First-principles data

Task: estimate the DD-r2SCAN result for a silicon vacancy neighboring a silicon vacancy (v_Si–v_Si) in diamond cubic Si [Fd-3m, cubic] (total magnetic moment 0 μB for q = 0 and 1 μB for q = -1) (remark: may be a broken-symmetry spin state; the spin is unsure; such barriers missed their lab check, and real ones can be far lower).
Answer: Marcus electron-capture barrier, q = 0 0.08 eV and nonradiative hole capture barrier in the Marcus approximation, charge state -1 before capture 0.38 eV